First-principles data

With transition-state theory on r2SCAN+rVV10, we obtain for tetrakis(dimethylamido)hafnium adsorbed on a full inhibitor layer of p-toluidine (bound by toluidine → C7H8N* + ½ H2; 1.9 per nm²) on bare Ru(0001) surface (cell footprint 1.57 nm²) (remark: not checked against measurements; with estimated vibrations) a Arrhenius activation energy of molecular desorption (250 °C) of 0.76 eV, a log10 of the prefactor of molecular desorption in s⁻¹ (250 °C) of 19.1, a log10 of the rate constant of molecular desorption in s⁻¹ (150 °C) of 10.0, a log10 of the rate constant of molecular desorption in s⁻¹ (250 °C) of 11.8 and a log10 of the rate constant of molecular desorption in s⁻¹ (350 °C) of 12.9.